DFT results

Within transition-state theory on r2SCAN+rVV10, the reaction O-H* + Hf(NMe2)4 → O-Hf(NMe2)3* + HNMe2 (Hf(NMe2)4 = tetrakis(dimethylamido)hafnium) at a full inhibitor layer of (dimethylamino)dimethyl(3,3,3-trifluoropropyl)silane (bound by SiMe2(C2H4CF3)(NMe2) + H* → SiC5H10F3* + C2H7N; 1.7 per nm²) on amorphous HfO2 with 6.7×10¹⁴ OH/cm² (1.19 nm² cell, gas at 10 Pa) (remark: not checked against measurements; a surface atom is drawn up, over an unknown barrier; from a constrained structure, not a true saddle; one patch of a glass that a learned potential made; the top may be a constrained point on the way into the layer; with estimated vibrations) is found to have a log10 of the net rate per site in s⁻¹, ignoring competing reactions (150 °C) of -9.9, a log10 of the net rate per site in s⁻¹, ignoring competing reactions (250 °C) of -9.2 and a log10 of the net rate per site in s⁻¹, ignoring competing reactions (350 °C) of -8.6.